Calculated properties

When migration of the F_O–V_O pair in α-quartz germanium dioxide (P3₁21) (path: the lowest for long-range travel, charge +1) is calculated with PBEsol (remark: not checked against measurements), the migration energy is 2.86 eV.